| Formula | Symmetry | Case | Functional | Remark | Result |
|---|---|---|---|---|---|
| scandium-doped wurtzite GaN (41.7% of cation sites) | - | (0001) growth plane, -1% biaxial strain, disorder represented by a single quasi-random Ga28Sc20N48 supercell | GGA-PBEsol | not checked against measurements | longitudinal sound speed along c at open circuit 6.93 km/s |
| thermal atomic layer deposition of iridium on Ir(111) from iridium acetylacetonate (Ir(acac)3) and HCHO | - | doses: 10 Pa for 2 s then 100 Pa for 10 s, with 5 s purges, acac: acetylacetonate | a mean-field microkinetic model on rev-vdW-DF2 (worse than guessing on published processes) | this model missed its lab check; the model has no sink for the precursor's carbon, so any that stays limits growth; self-limited growth, with solid C favoured | net Ir growth per cycle (300 °C) 0.50 atoms/nm²; net Ir growth per cycle (400 °C) 0.40 atoms/nm² |
| H atom transfer from adsorbed CH3CC to the Al-terminated Al3Ti(110) surface, leaving CH2CC* | - | - | optB88-vdW//rev-vdW-DF2 | not checked against measurements | reaction energy (each species adsorbed separately) 0.32 eV |
| ruthenium (0001) surface with an ordered (2×2) oxygen adlayer in hcp hollows at 1/4 monolayer coverage | - | reaction aniline → C6H6N* + H* (by C-H scission, on the surface's metal atoms), 1.01 nm² periodic slab, gas held at 10 Pa | transition-state theory on optB88-vdW//r2SCAN+rVV10 | r2SCAN+rVV10 missed its lab check on sticking probabilities; assumes that the H is carried off | log10 of the net rate per site in s⁻¹, ignoring competing reactions (150 °C) -0.1; log10 of the net rate per site in s⁻¹, ignoring competing reactions (250 °C) 2.3; log10 of the net rate per site in s⁻¹, ignoring competing reactions (350 °C) 2.7; log10 of the net rate per site in s⁻¹, ignoring competing reactions (450 °C) 2.3 |
| gas-phase reaction Mn(EtCp)2 → Mn(EtCp) + EtCp | - | - | PBE0-D3(BJ) | a ground state's spin is unsure | shortest Mn-C distance to the leaving ligand in the reactant 2.065 Å; longest Mn-C distance to the leaving ligand in the reactant 2.164 Å; total Wiberg-Mayer bond order to the leaving ligand 1.44; Bader charge on the leaving ligand in the reactant -0.46 e; electronic dissociation energy to unrelaxed fragments 360 kJ/mol |
| Fe + Se system (two neutral atoms in free space) | - | unrestricted formalism, lowest electronic state obtained | scalar-relativistic CCSD(T) | unlike r2SCAN's | net number of unpaired spins (0.4 Å apart) 0.00; net number of unpaired spins (0.45 Å apart) 0.00; net number of unpaired spins (1.2 Å apart) 0.00; net number of unpaired spins (1.3 Å apart) 0.00; net number of unpaired spins (1.4 Å apart) 2 |
| Pt2Si | I4/mmm | Pt–vacancy pair on the Si sublattice | PBEsol + transition-state theory with r2SCAN vibrations | the same calculation in r2SCAN missed its lab check on diffusion in compounds; a lower path may exist | log10 of the defect's own diffusion coefficient in cm²/s at 300 °C (along c) -24.3 |
| vanadium on W's site in free-standing monolayer WSe2 (2H) under 2% biaxial compression | - | - | HSE | such sites, shapes and spins missed their lab check | net spin moment (charge -1) 0.0 μB; distance from the V atom to its nearest neighbour, Se (charge -1) 2.45 Å; Bader charge of the V atom (charge -1) 1.28 e |
| amorphous InGaZnO4 of low density (5.53 g/cm³) | - | Zn atom (bonded to 4 O; 2.39 Å from the defect) at interstitial H (charge -1; as a hydroxyl; nearest metals Zn at 2.4 Å, Zn at 2.6 Å, In at 2.8 Å, Zn at 3.2 Å and In at 3.3 Å) | r²SCAN | not checked against measurements; a learned potential made the glass; metals trap two of the electrons, and in HSE06 such forms are almost never as stable as charge +1; without the cell's charged background, about 0.2 eV higher per unit of positive charge; with the core hole its sign may differ | initial-state Zn 1s binding-energy shift (relative to its element's mean in the defect-free film) 0.01 eV; initial-state Zn 1s binding-energy shift (relative to the same atom without the defect) 0.14 eV |
| C-substituted GaAs (F-43m, 3.7% C occupancy on the As site, 8.1×10²⁰ cm⁻³) | - | non-SOC calculation, ordered array of neutral impurities, host at its undoped r2SCAN lattice constants | TASK on r2SCAN geometries | not checked against measurements | dopant scattering potential for holes (rms matrix element times cell volume, between states 0.64 Å⁻¹ apart and 0.34 eV from the band edge) 11 eV Å³ |
| SiO2(101) (α-cristobalite, 4.9 single silanols/nm²) | - | band of the bend of OH bonded to Hf and Si (mixed with the Si-O stretch of O bonded to Hf and Si; 2 modes per cell) at the reacting site after the step O-HfCl3* + NH3 → O-HfCl2(NH2)* + HCl (earlier: HfCl4 binds at O-H and loses Cl as HCl), 1.6 nm² per periodic cell | GGA-PBEsol | such values missed their lab check in r2SCAN+rVV10; the product may have lower forms | harmonic wavenumber (intensity-weighted mean) 1007 cm-1 |
| zinc-blende InP | F-43m | interstitial O atom, charge-state-specific ground-state geometry | DD-r2SCAN | - | lowest principal value of the elastic dipole (positive if it expands the crystal) (charge 0) 3.0 eV; middle principal value of the elastic dipole (positive if it expands the crystal) (charge 0) 3.2 eV; highest principal value of the elastic dipole (positive if it expands the crystal) (charge 0) 12.1 eV |
| 4H-SiC | - | Mn on the Si site, 4H polytype, charge +1, spin 1, on the hexagonal site of Si, about C3v symmetry, nucleus: Mn with 4 C at 1.91 to 1.92 Å, part of the defect and with the most spin | DD-PBE0 on HSE06 geometries | not checked against measurements; may be spin-contaminated | quadrupole coupling eQVzz/h of ⁵⁵Mn 2.03 MHz |
| aqueous reaction of water with the SiGe model cluster SiH3-GeH3 that breaks the Si–Ge bond | - | +3 explicit H2O, pure H2O, direct, no adduct | LC-ωPBE-D3(BJ)/SMD//B3LYP-D4 | this method missed its lab check; in ωB97M-V/SMD it lies below a neighboring minimum, so is no barrier from that side | Gibbs energy of the second transition state relative to the separated reactants (2 H transfers, 25 °C) 99.8 kJ/mol |
| MoSi2 | I4/mmm | C11b structure, (011)[100] shear, all other stress components relaxed | r²SCAN | not checked against measurements; approximate; only a few wavevectors were tested | true stress at the first instability (by a soft phonon) 27.3 GPa; engineering shear strain at the first instability 16.8 % |
| amorphous mixed oxide of indium, gallium and zinc in the atomic proportions 4:1:1 | - | In atom (bonded to 6 O; 3.94 Å from the defect) at interstitial H (charge -1; as H on metal; nearest metals Zn at 1.6 Å, In at 1.8 Å, In at 3.0 Å, Ga at 3.2 Å and In at 3.2 Å) | r²SCAN | not checked against measurements; a learned potential made the glass; usually not the lowest form at this charge; without the cell's charged background, about 0.2 eV higher per unit of positive charge; with the core hole its sign may differ | initial-state In 1s binding-energy shift (relative to its element's mean in the defect-free film) -0.35 eV; initial-state In 1s binding-energy shift (relative to the same atom without the defect) -0.50 eV |